Computed values

- a 2-atom Fe cluster on bare rutile TiO2(110), lowest form found, unreacted with the surface: PBEsol (remark: the same calculation in r2SCAN+rVV10 missed its lab check; depends on the slab's thickness) energy gain per atom on clustering of isolated adatoms (positive if clustering is favorable) 0.05 eV, binding energy of one atom to the rest of the adsorbed cluster, relative to an isolated adatom (positive if bound) 0.11 eV, formation energy per metal atom (reference: bulk metal) 2.24 eV, per-atom atomization energy of the supported cluster, to free atoms and the bare surface 3.41 eV
- gaseous ZrI4, name: zirconium tetraiodide: binary-encounter-Bethe (BEB) theory on G0W0 levels//ωB97X-D3(BJ) (remark: not checked against measurements) Maxwellian electron-impact ionization rate coefficient at Te = 2 eV 1.4e-15 m³/s, Maxwellian electron-impact ionization rate coefficient at Te = 3 eV 1e-14 m³/s, Maxwellian electron-impact ionization rate coefficient at Te = 5 eV 5.7e-14 m³/s, Maxwellian electron-impact ionization rate coefficient at Te = 10 eV 2.4e-13 m³/s
- the gas-phase dissociative ionization e⁻ + FeCpMe(CO)2 → FeMe(CO)2⁺ + Cp + 2 e⁻: PBE0-D3(BJ)//ωB97X-D3(BJ) (remark: not checked against measurements; a ground state's spin is unsure) thermochemical threshold Eth(0 K) 10.55 eV
- amorphous In-Ga-Zn oxide (In:Ga:Zn = 5:1:3), In atom (bonded to 5 O; 3.78 Å from the defect) at an O vacancy with one H 3.7 Å away (charge +1; as H on metal; the missing O was bonded to 3 In and 1 Zn; the metals nearest to the vacant site are Zn at 1.6 Å, In at 2.1 Å, In at 2.6 Å, Zn at 3.0 Å and In at 3.0 Å): LAK on r2SCAN geometries (remark: such values missed their lab check, which had only other elements; a learned potential made the glass) ¹¹⁵In quadrupole coupling C_Q (eQV_zz/h) -215 MHz
- P-for-Ti substitution at the (101) twin boundary of C54-TiSi2, 1.24 at./nm² of solute, a < b < c: RPBE (remark: not checked against measurements) energy of segregation from the same kind of site in bulk TiSi2 to the most stable site (negative if bound) -0.52 eV
- hydroxylated bixbyite In2O3(111), with 3.4 bridging OH per nm², reaction O-ZnMe* + H2O → O-Zn(OH)* + CH4 (co-reactant's ligand exchange; following O-H* + ZnMe2 → O-ZnMe* + CH4; the grafted Zn is bonded to one O and one OH of the surface), 1.78 nm² cell: ωB97M-V//r2SCAN+rVV10 (remark: r2SCAN+rVV10 missed its lab check on barriers) transition-state energy relative to the adsorbed state 1.48 eV, ΔETS with reactants at infinite separation as reference 0.44 eV, energy barrier of the reverse surface reaction, from adsorbed products 1.15 eV
- α-cristobalite SiO2(101) with 4.9 single silanols per nm², etch step (*O)3SiF + HF(g) + NH3(g) → (*O)2SiF2 + *OH + NH3(g) (HF breaking the Si-O back bond, with NH3 as the proton's relay), 1.63 nm² cell: HSE06-D3(BJ)//r2SCAN+rVV10 (remark: r2SCAN+rVV10 missed its lab check on barriers) ΔE‡ relative to the adsorbed state 1.24 eV, saddle-point energy relative to the separated reactants -0.35 eV, reverse activation barrier relative to an intermediate 0.34 eV
- Si3N4 on polar Al0.25Ga0.75N surfaces, Ga atom (bonded to 3 N at 1.95 to 1.97 Å; 1.7 Å from the defect's centre; 0.6 Å into the Al0.25Ga0.75N from the interface at the metal face (0001) of Al0.25Ga0.75N) at an N vacancy (charge +1; 1.2 Å into the amorphous Si3N4 from the interface at the metal face (0001) of Al0.25Ga0.75N) in a stack: PBEsol ΔSCF on HSE06 geometries (remark: atoms' shifts narrowly missed their lab check; one small model of the interface) Ga 2p core-level shift relative to the same atom in the defect-free structure 0.64 eV, initial-state contribution to the Ga 2p core-level shift relative to the same atom without the defect 0.98 eV, final-state contribution to the Ga 2p core-level shift relative to the same atom without the defect -0.34 eV
- rearranged a-Si3N4 slab with NH2 and NH species, one impact of a neutral 35 eV Ar atom, incident along the normal, aimed at a point 0.1 Å from the highest Si atom, on a line that passes 0.60 Å from H 0.7 Å above the top and 0.66 Å from N at the top, slab at 0 K: r2SCAN molecular dynamics (remark: not checked against measurements; the total energy wasn't well conserved; one trajectory, not a mean; a learned potential made the glass) kinetic energy of the scattered Ar 0.85 eV, fraction of incident energy retained by the reflected Ar 2.4 %
- the gas-phase dissociation Y(NH2)(NMe2)2 → Y(NMe2)2 + NH2: ωB97M-V//ωB97X-D3(BJ) (remark: not checked against measurements) bond strength (BDE, 0 K) 4.22 eV
- clean (110) surface of molybdenum, C atom (bonded to 3 H and N; one of 6 alike) of intact adsorbed Al(NMe2)3, adsorbed at a surface density of 0.89 × 10¹⁴ per cm²: r2SCAN on r2SCAN+rVV10 geometries Bader atomic charge q(C) in the electronic ground state 0.30 e, Bader charge on C in the core-hole state, including the charge of the hole -0.78 e, screening electrons gained by the adsorbate with the core hole (Bader count, which overstates charge transfer) 0.58, difference between the highest and lowest initial-state C 1s shifts of like atoms 0.16 eV
- Si–O bond-breaking reaction in the etching of SiGe oxide by aqueous H3PO4 with H3O⁺, modeled by the Si(OH)3-OGe(OH)3 cluster, extra explicit H2O: 3, etchant: 1 mol/L, preassociated, mechanism: associative: r2SCAN-D4/SMD//B3LYP-D4 (remark: this method missed its lab check) reactant-complex free energy at 25 °C, referenced to the free reactants 12.6 kJ/mol, G_rel of the 1st intermediate (adduct, T = 25 °C, referenced to separated reactants) 41.1 kJ/mol, TS2 free energy referenced to the free reactants (H-transfer step, T = 25 °C) 51.2 kJ/mol, Gibbs energy ΔG of the 2nd intermediate (addition complex) relative to the infinitely separated reactants at 25 °C 54.5 kJ/mol, relative Gibbs energy of the post-reaction complex (25 °C, separated reactants as zero) 16.6 kJ/mol
- the reaction HCOOH* → HCOO* + H* on Ir(211) precovered with 1.8 CH2CHCH2 per nm², 1.09 nm² cell: rev-vdW-DF2 (remark: not checked against measurements) surface reaction energy ΔE, each adsorbate in its own cell -1.14 eV
- amorphous indium-gallium oxide (3:1 In:Ga), In atom (bonded to 6 O; to 5 O without the defect; 3.79 Å from the defect) at an O vacancy holding two H (charge +2; as one H on metal and a hydroxyl; the missing O was bonded to 4 In; nearest metals In at 2.2 Å, In at 2.2 Å, In at 2.2 Å, In at 2.7 Å and In at 3.8 Å): LAK on r2SCAN geometries (remark: such values missed their lab check, which had only other elements; a learned potential made the glass) ¹¹⁵In quadrupole coupling C_Q (eQV_zz/h) -242 MHz
- 4H-SiC [P63mc], complex of Sc on the Si site and B on the Si site, lowest-energy structure taken separately for each charge: DD-r2SCAN (remark: not checked against measurements) Ω_rel at q = 0 -0.1 Å3, rate of change of formation energy with (001) in-plane biaxial tensile strain at charge 0 19 meV/%, strain sensitivity of the defect formation energy under [100] uniaxial tensile stress, signed minimum over orientations (q = 0) -103 meV/%, rate of change of the formation energy with uniaxial-stress tensile strain along [100], q = 0, highest value over orientations 135 meV/%
- one C atom on free-standing graphene with a divacancy whose 4 rim atoms are replaced by N, atom at the site where it lands: r2SCAN+rVV10 distance from the midplane of the sheet 0.42 Å, Bader effective charge of C 0.92 e, atomic magnetic moment of C, integrated over the PAW sphere 0.00 μ_B, nearest-neighbor distance from guest C to sheet N 1.40 Å, largest sheet-atom displacement 0.34 Å, total spin moment Ms 0.00 μ_B
- monoclinic ZrO2 [P21/c], La on Zr's site: DD-RSH-CAM off-center displacement of La (charge state +1) 0.14 Å
- Mo-doped MgZnO2 (Pmc2₁), 12.5% Mo_Zn, 2.6×10²¹ cm⁻³, chemically ordered alloy, supercell of neutral dopants, lattice constants from undoped r2SCAN, m dopant site, SOC not included: TASK on r2SCAN geometries (remark: not checked against measurements; the host is distorted throughout the cell; another form is close in energy, and other methods may prefer it; the valence band edge is ill-defined) mean energy of the second-lowest majority-spin Mo d level in the conduction band relative to the VBM 5.76 eV, minimum energy of the second-lowest majority-spin Mo d band within the conduction band, measured from the valence-band edge 4.87 eV, top of the next-to-lowest majority-spin-channel Mo d band inside the conduction band, referenced to the VBM 7.59 eV, electron occupancy of the next-to-lowest majority-spin Mo d level lying in the conduction band 0.0 %, share on Mo of the second-lowest majority-spin Mo d level in the conduction band 45 %
- monoclinic HfO2, complex of Zr on the Hf site and N on the O site, charge -1, on the O site with 4 Hf at 2.14 to 2.25 Å, atom: N with 3 Hf at 2.10 to 2.16 Å, 1 Zr at 2.17 Å and 4 O at 2.58 to 2.70 Å, part of the defect: r²SCAN ground-state q_Bader(N) -1.69 e
- OsAl [Pm-3m], Cl at a vacancy of Os near Os on Al's site: PBEsol + defect scattering theory (remark: not checked against measurements; spin-orbit coupling would change it) dρ_0/dc (c → 0) 15.3 μΩ cm per at.%
- amorphous indium-gallium oxide (1:5 In:Ga), O atom (bonded to 3 Ga; 3.17 Å from the defect) at an O vacancy holding one H (charge -1; as H on metal; the missing O was bonded to 3 Ga; nearest metals Ga at 2.0 Å, Ga at 2.2 Å, Ga at 2.2 Å, Ga at 3.4 Å and In at 3.5 Å): HSE06 on r2SCAN geometries (remark: such values missed their lab check; a learned potential made the glass; it may ionize in a larger cell; metals trap two of the electrons, and in HSE06 such forms are almost never as stable as charge +1) ¹⁷O quadrupolar coupling constant C_Q 5.56 MHz
- amorphous In-Zn oxide (In:Zn = 5:1), In atom (bonded to 5 O; 3.94 Å from the defect) at an O vacancy (charge +2; the missing O was bonded to 4 In; nearest metals In at 1.8 Å, In at 2.4 Å, In at 2.9 Å, In at 3.0 Å and Zn at 3.2 Å): r²SCAN (remark: not checked against measurements; a learned potential made the glass; without the cell's charged background, about 0.2 eV higher per unit of positive charge; with the core hole its sign may differ) initial-state In 1s core-level binding energy shift relative to the In average in the defect-free film 0.11 eV, initial-state ΔBE(In 1s) vs. the same atom without the defect 0.30 eV
- Aurivillius-phase SrBi2Ta2O9 [Cmc21], C on the Sr site: r2SCAN with HSE06 band edges (remark: the host's gap is unsure) (+2/0) CTL above the VBM 3.27 eV, (+2/0) CTL below the CBM 0.50 eV
- the reaction Ta(CH3)3Cl2* → Ta(CH3)3Cl* + Cl* on Al-terminated Al3Ta(110) precovered with 7.2 Cl per nm², 1.4 nm² cell: r2SCAN+rVV10//rev-vdW-DF2 (remark: the same calculation in rev-vdW-DF2 missed its lab check on clean surfaces' barriers; the surface itself rearranges; the layer rearranges into a lower form than its reference; the layer has a lower arrangement that the search missed; the barrier may be far too high, as the path may not begin at the reactant's lowest pose; counts from the reactant's rearranged layer; may include a further rebuilding of the surface; only an estimate, as no saddle converged) barrier height from the adsorbed reactant to the transition state 1.91 eV
- rhombohedral LaAlO3 [R-3c], F on O's site next to interstitial H, charge 0, C1 symmetry, local vibrational mode: the highest of 3: r²SCAN harmonic vibrational wavenumber 1460 cm-1, harmonic frequency calculated in the 80-atom host supercell with one k-point 1499 cm-1, harmonic frequency with the defect's H replaced by D 1045 cm-1
- zinc-blende GaAs [F-43m], complex of Si on the Ga site and an As antisite on the Ga site, charge +1, Cs symmetry, atom: the defect's Si, with 4 As as neighbours: r²SCAN (remark: the cell may be too small) on-site force constant along the stiffest axis (all other atoms fixed) 12.6 eV/Å², on-site force constant along the intermediate principal axis (all other atoms fixed) 12.1 eV/Å², on-site force constant along the softest direction (all other atoms fixed) 11.6 eV/Å²
- vacant O site near the boundary between non-crystalline HfO2 and non-crystalline SiO2 (model 2), 0.3 Å into the amorphous HfO2 from interface 1, total charge 0, reaction: the O vacancy + H2 → 2 H on its cations: RPBE (remark: one path at one site in one model; the H2 is bound to the site; may include a change elsewhere in the stack; the start was held apart, and is no minimum; not checked against measurements) initial-state energy relative to the isolated neutral site and gas-phase H2 1.24 eV
- reaction AlH3(N(CH3)3)* → AlH2(N(CH3)3)* + H* on Al/Ni-terminated NiAl(110) precovered with 3.0 Me-amd per nm², 1.64 nm² cell, Me-amd: N,N'-dimethylacetamidinate: r2SCAN+rVV10//rev-vdW-DF2 (remark: the same calculation in rev-vdW-DF2 missed its lab check on clean surfaces' barriers; getting through the layer probably has a higher barrier; the top lies below the separated reactants or products) barrier height from the adsorbed reactant to the transition state -0.44 eV, transition-state level on the energy profile, with the gas-phase reactant as zero -0.87 eV
- clean InAs(001)-β2(2×4), reaction PH2C(CH3)3(g) → PHC(CH3)3* + H* (dissociative adsorption) at the two atoms of one dimer (bare As and bare As), the dimer is a top one, 2.96 nm² cell: RPBE//r2SCAN+rVV10 (remark: r2SCAN+rVV10 missed its lab check on barriers; the adsorbed state is at another site) transition-state energy relative to the adsorbed state 1.67 eV
- post-reaction complex of the gas-phase protolysis Sc(N(CH3)2)3 + HI → Sc(N(CH3)2)2I + HN(CH3)2, spin-zero state: ωB97X-D3(BJ) entropy relative to the separated reactants at 298 K and 1 bar -140.8 J/(mol K), Hirshfeld group charge Q of the atoms originating from the first reactant 0.17 e
- adsorbed Mn monomer on compressively strained Ni(111) (1.5%, biaxial): r2SCAN+rVV10 (remark: this method missed its lab check on metal adatoms) adatom binding energy relative to the free atom (negative = bound) -3.421 eV
- Zr-doped GaAs (F-43m, 3.4×10²⁰ cm⁻³, 1.56% of Ga sites substituted), neutral dopants on a regular lattice, r2SCAN cell of the dopant-free crystal, SOC off: LAK on r2SCAN geometries (remark: not checked against measurements) computed first moment of the majority-spin Zr d-derived in-gap band, measured from the VBM 1.27 eV, computed onset of the majority-spin Zr d-derived gap states above the VBM 1.16 eV, computed upper band edge of the in-gap Zr d level (majority spin) above the VB edge 1.34 eV, majority-spin in-gap Zr d level occupation 50 %, percentage of the majority-spin Zr d level in the gap residing on Zr 70 %